formula & case & functional & remark & result \\
\hline
In(NMe2)3 adsorbed on bare Cu(111) & coverage 0.67 per nm², intact & rev-vdW-DF2 & the same calculation in r2SCAN+rVV10 missed its lab check; counts from the monomer, though the vapour can be largely dimers & adsorption energy (negative if bound) -2.60 eV \\
Al$_{0.67}$Sc$_{0.33}$N (wurtzite), Gd content 12.5% of cation sites & σ = 0, single SQS configuration, Al$_{26}$Sc$_{16}$Gd$_6$N$_{48}$ & DFT (PBEsol) & not checked against measurements & cell length a 3.372 Å; lattice constant c 5.008 Å \\
α-quartz SiO$_2$ & Mg substituting for Si (MgSi), charge -1, spin 1/2, about C1 symmetry, nucleus: O with 1 Si at 1.65 Å and 1 Mg at 2.01 Å, with the most spin & DD-PBE0 on HSE06 geometries & HSE06, which gave the structure, may spread the hole too far & ¹⁷O A$_{iso}$ -55.8 MHz; A$_{dip}$(¹⁷O) (A∥ = A$_{iso}$ + 2A_dip) -133 MHz; e²qQ/h for ¹⁷O -15.3 MHz; spin density integrated over the atom's Voronoi cell 0.897 electrons \\
gas-phase dissociation Htfac⁻ → tfac⁻ + H & parent molecule: trifluoroacetylacetone (enol), tfac: the neutral radical of the trifluoroacetylacetonato ligand & ωB97M-V//ωB97X-D3(BJ) & not checked against measurements & dissociation energy at 0 K 1.40 eV \\